Simulation summary

At the DFT-PBEsol level, the (100) surface of FePt (C2/m) (8.6 Å film) shows an electron work function of 5.17 eV.